Relaxed structures from a DFT study of N on Si's site near the interface of SiO2 on the polar faces of 4H-SiC

They can include metastable forms and reference structures, such as a clean host or a free molecule. Learned potentials proposed many of the starting structures, and made any amorphous part.

A periodic cell (C91H8NO63Si119, net moment 1 μB), relaxed in HSE06:
282
Lattice="11.0972 0 0 -0.4268 11.089 0 -0.8096 0.6209 25.9901" pbc="T T T"
C 4.054 4.678 0.528
N 8.32 9.353 0.623
C 4.933 1.647 0.659
C 3.196 7.641 0.669
C 10.869 0.17 0.774
C 7.955 1.103 0.754
C 1.886 2.423 0.773
C 10 3.095 0.817
C 7.012 3.896 0.814
C 0.895 5.355 0.762
C 0.126 8.316 0.8
C 5.344 9.824 0.789
C 2.32 10.575 0.764
C 6.371 6.859 0.852
C 9.002 6.14 0.974
Si 3.629 2.923 1.245
Si 2.723 5.88 1.196
Si 5.745 5.137 1.344
Si 9.936 9.562 1.341
Si 7.061 10.387 1.258
Si 1.469 0.695 1.389
Si 6.582 2.193 1.381
Si 0.592 3.611 1.406
Si 4.953 8.086 1.37
Si 1.88 8.832 1.352
Si 4.045 11.045 1.365
Si 9.632 1.402 1.511
Si 8.699 4.317 1.455
Si 10.778 6.63 1.482
C 7.759 6.864 1.568
C 2.736 5.846 3.139
C 7.849 7.246 3.073
C 3.611 2.898 3.172
C 5.708 5.095 3.229
C 4.87 8.07 3.232
C 1.889 8.808 3.233
C 9.967 9.521 3.222
C 7.038 10.307 3.168
C 4.029 11.033 3.241
C 1.462 0.672 3.265
C 9.596 1.39 3.344
C 6.583 2.145 3.259
C 0.611 3.614 3.279
C 8.721 4.335 3.308
C -0.234 6.575 3.314
Si 2.333 4.126 3.832
Si 4.436 6.336 3.835
Si 9.54 7.792 3.834
Si 6.604 8.545 3.776
Si 6.166 0.416 3.859
Si 3.178 1.176 3.859
Si 0.204 1.897 3.928
Si 8.287 2.619 3.915
Si 5.295 3.375 3.864
Si 10.432 4.841 3.909
Si 7.418 5.571 3.864
Si 1.484 7.075 3.858
Si 3.597 9.306 3.863
Si 0.597 10.025 3.865
Si 8.716 10.751 3.892
C 6.164 0.403 5.75
C 2.336 4.121 5.74
C 4.442 6.337 5.732
C 1.483 7.071 5.749
C 9.555 7.8 5.733
C 6.597 8.547 5.694
C 3.176 1.166 5.76
C 0.193 1.894 5.799
C 8.287 2.62 5.786
C 5.302 3.37 5.757
C 10.434 4.843 5.78
C 7.431 5.588 5.753
C 3.598 9.299 5.755
C 0.605 10.023 5.761
C 8.716 10.751 5.77
Si 1.472 0.661 6.399
Si 9.572 1.387 6.388
Si 6.576 2.124 6.383
Si 3.603 2.885 6.393
Si 0.633 3.625 6.385
Si 8.717 4.353 6.377
Si 5.718 5.104 6.364
Si 2.752 5.841 6.385
Si -0.233 6.578 6.357
Si 7.853 7.318 6.356
Si 4.883 8.062 6.353
Si 1.897 8.795 6.383
Si 9.994 9.522 6.382
Si 7.011 10.262 6.379
Si 4.03 11.019 6.387
C 5.717 5.107 8.244
C -0.223 6.583 8.235
C 7.854 7.329 8.23
C 1.472 0.665 8.288
C 9.571 1.384 8.257
C 6.572 2.118 8.261
C 3.605 2.881 8.287
C 0.638 3.625 8.259
C 8.723 4.352 8.252
C 2.751 5.839 8.279
C 4.884 8.062 8.252
C 1.9 8.796 8.273
C 10.003 9.528 8.269
C 7.008 10.271 8.274
C 4.029 11.017 8.283
Si 10.033 3.1 8.848
Si 6.983 3.852 8.834
Si 9.155 6.112 8.82
Si 7.867 0.91 8.911
Si 4.874 1.647 8.941
Si 1.902 2.397 8.924
Si 4.025 4.604 8.917
Si 1.043 5.346 8.905
Si 6.157 6.828 8.883
Si 3.184 7.565 8.908
Si 0.191 8.298 8.894
Si 8.29 9.041 8.896
Si 5.303 9.78 8.915
Si 2.326 10.52 8.912
Si -0.67 11.259 8.902
C 10.047 3.09 10.706
C 6.977 3.844 10.682
C 9.157 6.119 10.666
C 7.872 0.918 10.82
C 1.902 2.407 10.828
C 4.032 4.606 10.821
C 1.045 5.341 10.814
C 6.16 6.828 10.778
C 3.189 7.567 10.814
C 0.189 8.293 10.784
C 8.29 9.043 10.791
C 5.304 9.782 10.819
C 2.323 10.522 10.8
C -0.673 11.27 10.793
C 4.873 1.647 10.867
Si 8.727 4.352 11.086
Si 1.467 0.672 11.404
Si 9.582 1.421 11.449
Si 6.6 2.161 11.447
Si 5.766 5.09 11.383
Si 2.759 5.842 11.448
Si -0.264 6.559 11.392
Si 7.877 7.297 11.382
Si 1.892 8.797 11.414
Si 10.009 9.539 11.39
Si 7.014 10.277 11.436
Si 3.595 2.899 11.499
Si 0.598 3.619 11.454
Si 4.897 8.059 11.459
Si 4.018 10.995 11.478
C 8.736 4.337 12.809
C 1.472 0.675 13.26
C 5.814 5.08 13.261
C -0.289 6.53 13.291
C 7.897 7.267 13.277
C 1.875 8.794 13.289
C 10.013 9.555 13.258
C 7.015 10.279 13.326
C 9.579 1.45 13.424
C 6.617 2.176 13.376
C 0.56 3.625 13.407
C 2.78 5.858 13.352
C 4.916 8.054 13.4
C 4.017 10.978 13.401
C 3.578 2.92 13.46
Si 10.189 4.79 13.839
Si 7.634 5.434 13.785
Si 9.592 7.811 13.839
Si 8.352 2.88 13.867
Si 4.552 6.297 13.915
Si 1.417 7.069 13.889
Si 0.614 10.043 13.88
Si 8.726 10.772 13.923
Si 6.166 0.431 13.966
Si 3.157 1.145 13.959
Si 0.221 1.871 13.988
Si 5.346 3.414 13.955
Si 2.243 4.197 14.04
Si 6.662 8.524 13.957
Si 3.553 9.213 14.03
C 8.716 4.405 15.125
H 1.26 7.139 15.337
O 4.794 6.162 15.543
O 9.537 7.941 15.469
O 0.667 10.212 15.524
O 6.062 0.461 15.584
O 2.948 1.025 15.588
O 0.425 1.654 15.648
O 5.513 3.631 15.585
O 6.993 8.561 15.587
O 3.327 8.942 15.649
O 8.735 10.511 15.553
O 1.991 4.491 15.657
Si 8.489 9.002 16.121
Si 1.525 0.541 16.216
H 8.698 4.446 16.21
Si 5.187 4.916 16.512
Si 6.215 0.771 17.148
H 10.394 1.778 17.073
Si 2.404 5.144 17.091
O 2.454 6.758 17.085
Si 3.083 8.255 17.112
O 7.444 1.8 17.331
O 3.881 4.574 17.398
O 6.273 5.284 17.643
O 8.761 8.95 17.687
O 4.88 1.481 17.752
O 4.539 8.208 17.799
O 1.222 11.493 17.818
O 10.015 1.567 17.935
O 6.066 10.428 17.865
O 2.085 9.103 18.066
O 1.514 4.611 18.332
Si 8.61 2.178 18.384
O 8.726 3.798 18.522
Si 5.583 9.089 18.643
O 8.959 6.495 18.723
Si 8.401 8.003 18.941
Si 1.487 10.327 18.941
O 6.79 8.094 19.044
Si 4.553 2.239 19.151
Si 5.883 5.053 19.24
O 2.999 2.646 19.308
O 5.493 3.5 19.414
Si 8.702 5.09 19.5
Si 1.887 3.751 19.668
H 4.83 5.95 19.707
O 0.088 10.024 19.679
O 8.186 1.478 19.779
O 4.877 9.575 19.998
O 7.221 5.25 20.13
O 0.535 3.04 20.201
O 2.527 10.674 20.155
O 4.966 1.183 20.292
O 9.064 8.609 20.268
O 9.782 4.868 20.675
Si 4.072 10.784 20.675
Si -0.993 9.701 20.835
O 2.413 4.718 20.89
Si 8.686 1.18 21.277
Si -0.505 3.616 21.313
O 9.256 10.993 21.309
O 9.553 2.472 21.743
O 0.964 6.695 21.839
O -0.238 9.043 22.109
O 7.359 0.959 22.199
Si 1.642 5.271 22.214
O 4.536 10.701 22.228
O 0.425 4.213 22.52
Si 0.16 7.673 22.845
Si 5.631 11.575 23.062
O 9.884 6.933 23.352
O 2.571 5.546 23.516
O 5.226 1.636 23.802
O 1.188 7.94 24.08
O 8.755 4.552 24.17
O 9.746 2.113 24.348
O 4.14 3.756 24.271
O 6.177 10.747 24.325
O 0.017 11.332 24.339
O 2.653 1.61 24.379
O 5.122 6.056 24.389
O 6.736 8.364 24.391
O 2.396 10.132 24.357
O 8.748 10.439 24.352
O 4.025 8.234 24.455
Si 3.711 5.236 24.637
Si 9.457 5.984 24.587
Si 4.098 2.247 24.759
Si 2.482 8.586 24.82
Si 10.078 0.62 24.902
Si 7.342 9.808 24.894
Si 1.517 11.352 24.912
Si 5.439 7.554 24.954
Si 8.769 3.188 25.083
O -0.202 5.76 25.348
O 7.43 2.199 25.368
O 8.377 6.799 25.518
H 0.992 3.048 25.669
H 6.241 4.501 25.712
H -0.677 8.859 25.698
H 4.478 10.441 25.689

A periodic cell (C91H8NO63Si119, charge -1), relaxed in HSE06:
282
Lattice="11.0972 0 0 -0.4268 11.089 0 -0.8096 0.6209 25.9901" pbc="T T T"
C 4.036 4.683 0.531
C 4.905 1.656 0.694
C 0.93 5.312 0.674
C 3.17 7.648 0.663
C 10.783 0.173 0.832
C 7.939 1.067 0.751
C 1.84 2.413 0.799
C 6.984 3.924 0.838
C 0.152 8.39 0.799
C 5.277 9.846 0.821
C 2.284 10.592 0.79
C 9.929 3.19 0.855
C 6.324 6.933 0.865
C 8.21 8.83 0.851
Si 10.592 6.631 0.968
Si 2.689 5.888 1.189
N 8.805 6.242 1.176
Si 3.591 2.931 1.262
Si 7.017 10.298 1.311
Si 1.418 0.693 1.42
Si 6.57 2.198 1.39
Si 0.557 3.641 1.406
Si 5.721 5.18 1.354
Si 4.893 8.11 1.382
Si 1.86 8.841 1.371
Si 9.931 9.514 1.433
Si 4 11.067 1.398
Si 9.579 1.456 1.538
Si 8.622 4.513 1.465
C 7.797 7.309 1.499
C 2.708 5.873 3.135
C 7.79 7.38 3.115
C 3.581 2.928 3.187
C 5.676 5.141 3.238
C -0.284 6.598 3.162
C 6.994 10.353 3.218
C 1.429 0.699 3.293
C 6.554 2.18 3.271
C 0.576 3.646 3.282
C 8.674 4.383 3.32
C 4.83 8.109 3.253
C 1.864 8.835 3.251
C 9.961 9.559 3.295
C 3.994 11.063 3.272
C 9.556 1.429 3.367
Si 2.295 4.16 3.826
Si 7.393 5.651 3.849
Si 4.394 6.375 3.839
Si 1.4 7.086 3.796
Si 9.541 7.801 3.812
Si 6.55 8.608 3.832
Si 6.13 0.46 3.88
Si 3.144 1.209 3.874
Si 0.17 1.936 3.934
Si 8.255 2.671 3.92
Si 5.268 3.416 3.864
Si 10.402 4.917 3.855
Si 3.557 9.332 3.882
Si 0.579 10.051 3.892
Si 8.689 10.783 3.914
C 2.307 4.152 5.741
C 7.399 5.641 5.747
C 4.409 6.373 5.741
C 1.444 7.098 5.726
C 9.534 7.827 5.735
C 6.556 8.592 5.738
C 6.131 0.443 5.772
C 3.148 1.2 5.777
C 0.163 1.926 5.81
C 8.255 2.659 5.798
C 5.276 3.408 5.763
C 10.406 4.881 5.76
C 3.568 9.331 5.776
C 0.584 10.056 5.786
C 8.685 10.785 5.793
Si -0.261 6.607 6.346
Si 1.443 0.694 6.407
Si 9.542 1.423 6.393
Si 6.548 2.163 6.389
Si 3.574 2.922 6.392
Si 0.599 3.663 6.373
Si 8.694 4.398 6.36
Si 5.691 5.144 6.359
Si 2.713 5.876 6.372
Si 7.831 7.36 6.357
Si 4.848 8.094 6.369
Si 1.865 8.815 6.381
Si 9.969 9.547 6.382
Si 6.979 10.303 6.398
Si 3.998 11.051 6.397
C 8.698 4.385 8.248
C 5.694 5.138 8.246
C -0.247 6.609 8.237
C 7.831 7.36 8.238
C 1.447 0.694 8.3
C 9.545 1.414 8.266
C 6.547 2.15 8.272
C 3.58 2.91 8.293
C 0.611 3.655 8.258
C 2.724 5.868 8.278
C 4.856 8.09 8.269
C 1.874 8.818 8.28
C 9.979 9.555 8.277
C 6.982 10.303 8.293
C 4.002 11.045 8.296
Si 10.009 3.131 8.845
Si 6.961 3.883 8.832
Si 9.133 6.14 8.818
Si 7.843 0.941 8.917
Si 4.849 1.675 8.943
Si 1.876 2.426 8.922
Si 4 4.635 8.912
Si 1.018 5.373 8.902
Si 6.135 6.856 8.884
Si 3.157 7.589 8.911
Si 0.166 8.322 8.894
Si 8.267 9.069 8.899
Si 5.278 9.807 8.922
Si 2.3 10.543 8.915
Si -0.696 11.286 8.904
C 10.027 3.112 10.709
C 6.957 3.868 10.685
C 9.137 6.14 10.669
C 7.853 0.941 10.829
C 1.881 2.43 10.831
C 4.012 4.63 10.822
C 1.025 5.362 10.816
C 6.141 6.85 10.783
C 3.168 7.587 10.82
C 0.169 8.314 10.79
C 8.271 9.064 10.796
C 5.284 9.803 10.829
C 2.302 10.543 10.807
C -0.694 11.292 10.8
C 4.853 1.67 10.872
Si 8.707 4.374 11.086
Si 1.446 0.694 11.405
Si 6.58 2.183 11.447
Si 5.746 5.112 11.382
Si 2.739 5.863 11.447
Si -0.282 6.579 11.39
Si 7.858 7.317 11.38
Si 1.873 8.817 11.416
Si 9.989 9.56 11.392
Si 6.997 10.297 11.437
Si 9.563 1.443 11.452
Si 3.575 2.921 11.496
Si 0.577 3.641 11.453
Si 4.876 8.078 11.459
Si 3.998 11.016 11.48
C 8.719 4.352 12.811
C 1.456 0.692 13.265
C 5.797 5.095 13.263
C -0.304 6.544 13.292
C 7.882 7.281 13.276
C 1.86 8.809 13.295
C 9.998 9.571 13.264
C 7.003 10.29 13.325
C 9.562 1.465 13.436
C 6.601 2.191 13.38
C 0.543 3.64 13.412
C 2.764 5.873 13.355
C 4.9 8.068 13.403
C 4.002 10.994 13.408
C 3.562 2.937 13.458
Si 10.172 4.806 13.84
Si 7.618 5.45 13.785
Si 9.577 7.825 13.836
Si 8.336 2.896 13.87
Si 4.537 6.311 13.916
Si 1.401 7.083 13.891
Si 0.6 10.059 13.881
Si 8.71 10.784 13.932
Si 6.157 0.44 13.961
Si 3.143 1.162 13.957
Si 0.206 1.886 13.997
Si 5.329 3.428 13.954
Si 2.228 4.21 14.035
Si 6.647 8.536 13.954
Si 3.539 9.226 14.035
C 8.698 4.421 15.128
H 1.247 7.149 15.339
O 4.786 6.174 15.545
O 9.525 7.943 15.467
O 0.661 10.223 15.527
O 6.089 0.436 15.58
O 2.94 1.044 15.587
O 5.499 3.639 15.585
O 6.978 8.56 15.585
O 8.718 10.508 15.563
O 0.413 1.662 15.659
O 1.989 4.492 15.654
O 3.326 8.941 15.656
Si 8.473 8.995 16.123
Si 1.522 0.551 16.217
H 8.681 4.458 16.213
Si 5.183 4.927 16.511
Si 6.243 0.705 17.148
H 10.395 1.732 17.118
Si 2.397 5.139 17.089
O 2.428 6.755 17.087
Si 3.082 8.242 17.115
O 7.466 1.726 17.372
O 3.88 4.59 17.4
O 6.275 5.279 17.642
O 4.902 1.401 17.738
O 8.744 8.913 17.689
O 4.538 8.163 17.803
O 1.236 11.489 17.815
O 6.089 10.357 17.852
O 10.028 1.501 17.98
O 2.101 9.101 18.071
O 1.515 4.569 18.316
Si 8.622 2.114 18.43
O 8.719 3.739 18.512
Si 5.587 9.038 18.65
O 8.957 6.447 18.723
Si 8.404 7.959 18.944
Si 1.502 10.327 18.942
Si 4.57 2.178 19.121
O 6.792 8.044 19.064
O 3.004 2.547 19.199
Si 5.889 5.012 19.235
O 5.488 3.458 19.367
Si 8.71 5.032 19.491
Si 1.922 3.659 19.612
O 0.087 10.033 19.649
H 4.845 5.905 19.725
O 8.212 1.432 19.841
O 4.878 9.548 19.991
O 7.23 5.185 20.126
O 0.565 2.966 20.154
O 2.539 10.659 20.165
O 4.984 1.156 20.29
O 9.09 8.573 20.254
O 9.808 4.789 20.636
Si 4.09 10.76 20.689
O 2.548 4.559 20.826
Si -0.956 9.655 20.825
Si 8.723 1.124 21.343
Si -0.451 3.561 21.282
O 9.285 10.921 21.359
O 1.324 6.691 21.647
O 9.628 2.411 21.764
O -0.121 8.952 22.021
Si 1.792 5.203 22.115
O 4.57 10.668 22.232
O 7.403 0.897 22.282
O 0.524 4.201 22.421
Si 0.404 7.57 22.661
O -0.827 6.569 22.981
Si 5.671 11.466 23.143
O 2.647 5.429 23.463
O 5.243 1.488 23.923
O 1.315 7.852 23.975
O 8.844 4.62 24.2
O 4.223 3.697 24.303
O 6.188 10.532 24.344
O 2.647 1.596 24.395
O 9.722 2.133 24.407
Si 9.867 5.923 24.406
O 5.095 6.028 24.424
O 6.805 8.14 24.365
O 4.049 8.267 24.436
O 2.326 10.125 24.365
O -0.039 11.357 24.385
O 8.686 10.427 24.497
Si 3.718 5.167 24.655
Si 4.103 2.194 24.806
Si 2.497 8.581 24.811
Si 1.472 11.357 24.942
Si 10.019 0.63 24.974
Si 5.419 7.523 24.965
Si 7.355 9.579 24.958
Si 8.765 3.254 25.119
O 0.102 5.447 25.27
O 9.396 7.175 25.254
O 7.42 2.223 25.376
H 0.952 3.043 25.696
H 6.222 4.548 25.737
H -0.653 9.145 25.704
H 4.446 10.463 25.72

A periodic cell (C91H8NO63Si119, charge -2, net moment 1 μB), relaxed in HSE06:
282
Lattice="11.0972 0 0 -0.4268 11.089 0 -0.8096 0.6209 25.9901" pbc="T T T"
C 4.028 4.678 0.541
C 4.908 1.659 0.702
C 0.926 5.33 0.698
C 3.186 7.656 0.682
C 8.29 9.228 0.716
C 10.844 0.222 0.808
C 7.925 1.143 0.777
C 1.86 2.434 0.809
C 0.138 8.401 0.806
C 5.302 9.857 0.826
C 2.296 10.598 0.793
C 9.951 3.171 0.863
C 6.963 3.919 0.865
C 6.329 6.869 0.928
Si 10.564 6.639 1.003
Si 2.693 5.895 1.198
N 8.797 6.12 1.22
Si 3.598 2.936 1.263
Si 7.055 10.368 1.278
Si 1.438 0.715 1.411
Si 6.559 2.213 1.414
Si 0.567 3.647 1.413
Si 5.7 5.156 1.385
Si 4.933 8.112 1.395
Si 1.854 8.844 1.367
Si 9.915 9.581 1.385
Si 4.014 11.061 1.395
Si 9.595 1.446 1.528
Si 8.627 4.412 1.49
C 7.681 6.842 1.718
C 2.707 5.867 3.147
C 3.579 2.916 3.197
C -0.292 6.585 3.172
C 7.78 7.291 3.177
C 6.995 10.344 3.221
C 1.433 0.692 3.294
C 6.546 2.163 3.297
C 0.577 3.637 3.293
C 5.659 5.113 3.273
C 4.835 8.098 3.266
C 1.863 8.827 3.253
C 9.959 9.553 3.277
C 3.994 11.052 3.277
C 9.561 1.412 3.369
C 8.667 4.341 3.352
Si 2.296 4.151 3.83
Si 4.394 6.362 3.849
Si 1.395 7.079 3.793
Si 9.532 7.794 3.794
Si 6.566 8.587 3.814
Si 6.134 0.436 3.883
Si 3.144 1.195 3.873
Si 0.17 1.923 3.933
Si 8.254 2.637 3.936
Si 5.259 3.395 3.884
Si 10.393 4.898 3.862
Si 7.377 5.595 3.892
Si 3.559 9.321 3.879
Si 0.569 10.041 3.88
Si 8.687 10.765 3.904
C 1.441 7.084 5.731
C 9.531 7.812 5.733
C 6.561 8.571 5.736
C 6.129 0.423 5.783
C 3.146 1.185 5.783
C 0.163 1.911 5.816
C 8.255 2.631 5.817
C 5.27 3.386 5.785
C 2.306 4.139 5.751
C 10.402 4.865 5.772
C 7.395 5.598 5.79
C 4.41 6.358 5.756
C 3.567 9.316 5.78
C 0.582 10.042 5.786
C 8.687 10.768 5.796
Si -0.265 6.594 6.342
Si 1.441 0.678 6.403
Si 9.543 1.401 6.395
Si 6.545 2.141 6.396
Si 3.57 2.904 6.397
Si 0.597 3.648 6.373
Si 8.692 4.37 6.375
Si 5.686 5.122 6.375
Si 2.712 5.864 6.373
Si 7.83 7.335 6.353
Si 4.853 8.081 6.365
Si 1.863 8.802 6.375
Si 9.967 9.53 6.375
Si 6.982 10.282 6.392
Si 3.997 11.035 6.397
C -0.249 6.595 8.241
C 7.831 7.343 8.243
C 1.446 0.679 8.303
C 9.546 1.398 8.274
C 6.545 2.134 8.283
C 3.577 2.896 8.303
C 0.61 3.64 8.265
C 8.7 4.365 8.267
C 5.689 5.122 8.264
C 2.721 5.855 8.285
C 4.856 8.077 8.273
C 1.873 8.805 8.282
C 9.978 9.54 8.28
C 6.982 10.288 8.296
C 4 11.031 8.302
Si 10.009 3.114 8.85
Si 6.96 3.868 8.838
Si 9.132 6.126 8.819
Si 7.843 0.925 8.917
Si 4.847 1.661 8.944
Si 1.873 2.412 8.924
Si 3.996 4.621 8.917
Si 1.016 5.36 8.901
Si 6.134 6.843 8.885
Si 3.156 7.577 8.909
Si 0.165 8.308 8.891
Si 8.267 9.053 8.897
Si 5.278 9.794 8.92
Si 2.298 10.53 8.913
Si -0.696 11.269 8.903
C 10.027 3.099 10.716
C 6.956 3.856 10.693
C 9.136 6.129 10.675
C 7.852 0.929 10.833
C 1.879 2.417 10.836
C 4.009 4.618 10.829
C 1.024 5.351 10.821
C 6.14 6.84 10.788
C 3.167 7.577 10.823
C 0.168 8.302 10.792
C 8.271 9.052 10.799
C 5.284 9.793 10.831
C 2.301 10.531 10.809
C -0.695 11.279 10.803
C 4.851 1.659 10.878
Si 8.707 4.362 11.086
Si 1.445 0.682 11.404
Si 6.579 2.172 11.447
Si 5.744 5.101 11.382
Si 2.737 5.853 11.448
Si -0.284 6.569 11.39
Si 7.857 7.307 11.381
Si 1.871 8.806 11.414
Si 9.988 9.548 11.391
Si 6.997 10.285 11.435
Si 9.562 1.431 11.45
Si 3.573 2.91 11.497
Si 0.577 3.63 11.453
Si 4.876 8.069 11.457
Si 3.997 11.005 11.478
C 8.718 4.343 12.813
C 1.456 0.683 13.265
C 5.796 5.087 13.265
C -0.306 6.536 13.296
C 7.88 7.273 13.28
C 1.859 8.801 13.294
C 9.996 9.562 13.265
C 7.003 10.281 13.325
C 9.562 1.456 13.436
C 6.6 2.183 13.383
C 0.543 3.633 13.414
C 2.763 5.866 13.358
C 4.9 8.061 13.403
C 4.002 10.986 13.407
C 3.561 2.929 13.463
Si 10.171 4.798 13.841
Si 7.617 5.441 13.785
Si 9.576 7.817 13.839
Si 8.335 2.887 13.87
Si 4.536 6.305 13.913
Si 1.4 7.077 13.891
Si 0.598 10.05 13.879
Si 8.71 10.776 13.929
Si 6.158 0.431 13.958
Si 3.142 1.153 13.955
Si 0.205 1.878 13.99
Si 5.329 3.421 13.955
Si 2.228 4.203 14.037
Si 6.646 8.529 13.955
Si 3.539 9.22 14.029
C 8.696 4.413 15.129
H 1.242 7.146 15.34
O 4.787 6.174 15.543
O 9.523 7.939 15.471
O 0.655 10.216 15.525
O 6.095 0.426 15.577
O 2.939 1.032 15.586
O 5.502 3.639 15.586
O 6.977 8.558 15.588
O 8.719 10.506 15.561
O 0.416 1.66 15.651
O 1.988 4.491 15.657
O 3.323 8.946 15.652
Si 8.472 8.995 16.124
Si 1.518 0.544 16.211
H 8.678 4.452 16.214
Si 5.186 4.929 16.508
Si 6.246 0.729 17.138
H 10.406 1.766 17.073
Si 2.401 5.145 17.087
O 2.438 6.761 17.083
Si 3.085 8.25 17.111
O 7.478 1.744 17.347
O 3.883 4.594 17.398
O 6.279 5.289 17.637
O 4.907 1.454 17.694
O 8.742 8.927 17.69
O 4.544 8.178 17.791
O 1.224 11.49 17.808
O 10.045 1.543 17.94
O 6.075 10.389 17.866
O 2.1 9.105 18.066
O 1.518 4.59 18.318
Si 8.638 2.14 18.403
O 8.725 3.767 18.493
O 8.954 6.468 18.718
Si 5.58 9.058 18.652
Si 1.487 10.329 18.935
Si 8.402 7.978 18.95
Si 4.569 2.204 19.091
O 6.788 8.069 19.065
O 3.005 2.571 19.188
Si 5.895 5.029 19.233
O 5.488 3.478 19.364
Si 8.718 5.05 19.486
Si 1.927 3.683 19.618
O 0.076 10.023 19.638
H 4.855 5.929 19.717
O 8.237 1.454 19.806
O 4.848 9.548 19.987
O 7.237 5.198 20.121
O 2.52 10.683 20.148
O 4.991 1.155 20.227
O 0.573 2.986 20.155
O 9.084 8.582 20.264
O 9.82 4.811 20.626
Si 4.071 10.78 20.667
O 2.555 4.584 20.828
Si -0.958 9.665 20.834
Si 8.724 1.149 21.32
Si -0.442 3.584 21.286
O 9.286 10.946 21.328
O 9.63 2.435 21.744
O 1.32 6.709 21.657
O -0.113 8.968 22.023
Si 1.806 5.228 22.13
O 7.374 0.954 22.207
O 4.527 10.727 22.205
O 0.535 4.222 22.421
Si 0.417 7.594 22.687
O -0.819 6.605 23.021
Si 5.655 11.521 23.094
O 2.676 5.454 23.463
O 5.253 1.553 23.882
O 1.355 7.876 23.977
O 8.851 4.637 24.21
O 6.183 10.564 24.238
O 4.236 3.729 24.32
O 8.732 10.493 24.332
O 2.675 1.611 24.397
O 9.726 2.164 24.385
Si 9.86 5.943 24.439
O 5.124 6.063 24.445
O 6.838 8.218 24.426
O 2.353 10.138 24.376
O -0.001 11.403 24.364
O 4.094 8.286 24.502
Si 3.746 5.202 24.674
Si 4.124 2.221 24.812
Si 2.535 8.598 24.838
Si 10.04 0.653 24.941
Si 7.385 9.721 24.944
Si 1.496 11.373 24.946
Si 5.487 7.55 25.025
Si 8.771 3.264 25.124
O 0.104 5.474 25.287
O 9.355 7.165 25.301
O 7.417 2.266 25.385
H 0.966 3.061 25.706
H -0.662 9.128 25.706
H 4.466 10.466 25.724
H 6.204 4.525 25.764
